Computed values

titanium sulfide (Ti5S4) in I4/m, tetragonal was studied in r2SCAN meta-GGA, where its crystal density equals 4.12 g/cm3, its decomposition energy (negative if stable) equals 84 meV per atom, its cohesive energy (E_coh) equals 5.32 eV per atom and its density of states at the Fermi energy equals 0.82 per eV per atom.

Within r2SCAN meta-GGA, lithium bismuth chloride (LiBiCl4) in P21/c, monoclinic is found to have a crystal density of 3.69 g/cm3 and a cohesive energy (E_coh) of 2.96 eV per atom.

Ag6Bi5Cl36Cs12I in C2/m, monoclinic was studied in HSEsol, where its crystal density equals 4.20 g/cm3 and its decomposition energy (negative if stable) equals 14 meV per atom.

Be49C17N10 in R3m, rhombohedral was studied in r2SCAN meta-GGA, where its crystal density equals 2.53 g/cm3, its decomposition energy (negative if stable) equals 54 meV per atom, its cohesive energy (E_coh) equals 5.32 eV per atom and its density of states at the Fermi energy equals 0.01 per eV per atom.

iron tantalum oxide (FeTaO4) in I41md, tetragonal was studied in r²SCAN+U, where its crystal density equals 7.47 g/cm3 and its decomposition energy (negative if stable) equals 19 meV per atom.

Within r²SCAN+U, Ba4Mn4O28P7Sb in P1, triclinic is found to have a crystal density of 4.34 g/cm3 and a decomposition energy (negative if stable) of 34 meV per atom.

Within r²SCAN+rVV10, CsRh2In2 intermetallic in P4/nmm, tetragonal is found to have a crystal density of 7.56 g/cm3, a decomposition energy (negative if stable) of 234 meV per atom, a cohesive energy (E_coh) of 3.74 eV per atom and a density of states at the Fermi energy of 0.42 per eV per atom.

yttrium scandium oxide (Y7ScO12) in C2/c, monoclinic was studied in r2SCAN meta-GGA, where its crystal density equals 4.91 g/cm3, its decomposition energy (negative if stable) equals 14 meV per atom and its cohesive energy (E_coh) equals 7.21 eV per atom.